Computed values

## InAuCuBi in P3m1, no. 156, (11-20) facet, thickness t = 8.7 Å
r2SCAN+SOC results
electronic density of states near the Fermi level (within about 0.2 eV): 0.449 states/eV per atom

## Co2Pt3 in I4/mmm, no. 139, (110) facet, thickness t = 3.8 Å
DFT (r2SCAN) results
electronic density of states near the Fermi level (within about 0.2 eV): 0.855 states/eV per atom
spin polarization around the Fermi energy: -57.23 %
largest on-site spin moment: 2.262 Bohr magnetons